Computed values

| Compound | Space group | System | Method | Nearest-neighbor distance averaged over all atoms [Å] | Distance between the top and bottom atomic planes of the slab [Å] | Minimum nearest-neighbour distance [Å] |
|---|---|---|---|---|---|---|
| ordered Cd0.75Zn0.25S | R3m, no. 160 | (11-20)-oriented surface, film thickness 8.1 Å | HSE06 | 2.415 | 6.603 | 2.268 |
| PdAg4Sn | C2/m, no. 12 | (010)-oriented surface, film thickness 4.3 Å | r2SCAN | 2.788 | 2.388 | 2.783 |
| ordered Zr0.75Ti0.25N | I4/mmm, no. 139 | (100)-oriented surface, film thickness 4.5 Å | r2SCAN | 2.170 | 2.447 | 2.115 |
| RuNiGeSi | P21, no. 4 | (100)-oriented surface, film thickness 13.9 Å | r2SCAN | 2.356 | 13.04 | 2.282 |
| AgInSe2 (AISe) | R-3m, no. 166 | (11-20)-oriented surface, film thickness 7.9 Å | r2SCAN | 2.478 | 11.15 | 2.439 |
| ordered Cd0.8Hg0.2Se0.2Te0.8 | Cm, no. 8 | (010)-oriented surface, film thickness 6.8 Å | HSE06 | 2.723 | 5.076 | 2.594 |
| MoRu3Ni2 | Amm2, no. 38 | (010)-oriented surface, film thickness 5.3 Å | PBEsol | 2.451 | 3.887 | 2.410 |
| AuTlS2 | P4/mbm, no. 127 | (100)-oriented surface, film thickness 7.4 Å | HSE06 | 2.575 | 5.977 | 2.346 |
| Ca3Mg4 | P63/m, no. 176 | (0001)-oriented surface, film thickness 10.9 Å | r2SCAN | 3.335 | 8.430 | 3.209 |
| La2Rh2Pd | P4/mbm, no. 127 | (101)-oriented surface, film thickness 3.4 Å | r2SCAN | 2.407 | 2.923 | 2.301 |
| Ag2CuAl2 | R3m, no. 160 | (11-20)-oriented surface, film thickness 7.1 Å | r2SCAN | 2.583 | 5.881 | 2.429 |
| Ag3AsS4 | I-42m | (100) surface, 11.3 Å film | HSE06 | 2.288 | 11.54 | 2.135 |